{"formula": "wurtzite AlN", "sg": "P63mc", "case": "Sn on Al's site, charge 0, spin 1/2, about Cs symmetry, nucleus: Al with 4 N at 1.89 to 1.90 Å, 5.22 Å from the atom with the most spin", "xc": "HSE06 hybrid DFT", "remark": "this charge is never the stable one; rough, as it's sensitive to the k-mesh; the isotropic part lacks core polarization", "²⁷Al isotropic hyperfine coupling constant [MHz]": 9.93, "²⁷Al anisotropic hyperfine constant b (A∥ = a + 2b) [MHz]": 0.32}